Computed values

MgZn3Se4 (space group P-43m, #215) by r2SCAN → shear modulus 26 GPa, Young's modulus 67 GPa
Li2CoP4O12 (space group P2/c, #13) by HSE06 → volume 14 Å³/atom
BaAu2O2 (space group I4_1/amd, #141) by AFQMC on cohesion (against r²SCAN) → correction by AFQMC to the cohesive energy -0.06 eV per atom
Mn4Rh2IrPt (space group I4/mmm, #139) by r2SCAN → net moment 0.0 μB/atom